Calculated properties

According to PBE+D3(BJ), trigonal Mo2V2S7Se in P3m1, No. 156 has a ΔHf of -0.97 eV atom⁻¹.
According to r2SCAN meta-GGA, monoclinic Cd2SSe in Cm, No. 8 has a ΔHf of -0.77 eV atom⁻¹.
At the DFT (PBEsol) level, a 2D sheet of ZrSeTe (remark: doubtful: it includes the strain energy of another functional's geometry) shows a ΔHf of -0.96 eV atom⁻¹.
According to r2SCAN meta-GGA, orthorhombic TaNb3C4 in Pmm2, No. 25 (remark: doubtful: it includes the strain energy of another functional's geometry) has a ΔHf of -0.63 eV atom⁻¹.
At the DFT-LDA level, orthorhombic SrCaZr2O6 in Imm2, No. 44 shows a ΔHf of -3.66 eV atom⁻¹.
According to DFT (PBE), trigonal Mg3Zn5O8 in P3m1, No. 156 (remark: doubtful: it includes the strain energy of another functional's geometry) has a ΔHf of -1.81 eV atom⁻¹.
According to SevenNet-l3i5 (machine-learned potential), Pb5SnS4Se2 in C2/m has a ΔHf of -0.52 eV atom⁻¹.
According to DFT (PBE), tetragonal LuS2 in P4/nmm, No. 129 (remark: doubtful: it includes the strain energy of another functional's geometry) has a ΔHf of -1.57 eV atom⁻¹.
At the PET-OMat-S (machine-learned potential) level, ScAsSe2Te2 in P-6m2 (remark: doubtful: it includes the strain energy of another functional's geometry) shows a ΔHf of -0.48 eV atom⁻¹.
According to MACE-MPA-0 (machine-learned potential), tetragonal Co2Pd3Si10 in I4/mmm, No. 139 has a ΔHf of -0.30 eV atom⁻¹.
At the DFT (PBE) level, monoclinic Ru7Fe5B3 in P2/m, No. 10 shows a ΔHf of -0.03 eV atom⁻¹.
At the LAK level, tetragonal tantalum pentoxide in I4/mmm, No. 139 (remark: doubtful: it includes the strain energy of another functional's geometry) shows a ΔHf of -3.06 eV atom⁻¹. In the lab, Ta2O5 (phase not stated) shows a formation enthalpy of -2100 kJ/mol (298 K).
At the SevenNet-0 (machine-learned potential) level, tetragonal LiBPbO4 in I-4, No. 82 shows a ΔHf of -1.68 eV atom⁻¹.
According to PET-OMat-S (machine-learned potential), trigonal Ba2Bi2Se5 in P-3m1, No. 164 (remark: doubtful: it includes the strain energy of another functional's geometry) has a ΔHf of -1.06 eV atom⁻¹.
According to SCAN, In2Ga4As5Sb in P3m1 (remark: doubtful: it includes the strain energy of another functional's geometry) has a ΔHf of -0.28 eV atom⁻¹.
According to DFT (PBEsol), monoclinic CuMnV2Se7 in C2, No. 5 has a ΔHf of -0.29 eV atom⁻¹.
According to PET-OMat-S+D3(BJ) (machine-learned potential), rhombohedral NaAgCl2 in R3m, No. 160 has a ΔHf of -1.25 eV atom⁻¹.
According to PBE+U, tetragonal Rb2V4O9 in P4_2/m, No. 84 has a ΔHf of -2.46 eV atom⁻¹.
At the PBE+D3(BJ) level, trigonal ZrSn2S4Se2 in P3m1, No. 156 shows a ΔHf of -0.84 eV atom⁻¹.
According to DFT-LDA, trigonal Hf2Si3C5 in P3m1, No. 156 (remark: doubtful: it includes the strain energy of another functional's geometry) has a ΔHf of -0.13 eV atom⁻¹.
At the DFT (PBE) level, orthorhombic HfNb3O8 in Pmmm, No. 47 shows a ΔHf of -2.84 eV atom⁻¹.
At the DFT (PBE) level, tetragonal Ba2ZrTiO6 in P4/mmm, No. 123 (remark: doubtful: it includes the strain energy of another functional's geometry) shows a ΔHf of -3.17 eV atom⁻¹.
At the DFT-LDA level, YScBi2O6 in R3 (remark: doubtful: it includes the strain energy of another functional's geometry) shows a ΔHf of -2.50 eV atom⁻¹.
According to PBE+D3(BJ), tetragonal RbPb2I5 in I4/mcm, No. 140 (remark: doubtful: it includes the strain energy of another functional's geometry) has a ΔHf of -1.15 eV atom⁻¹.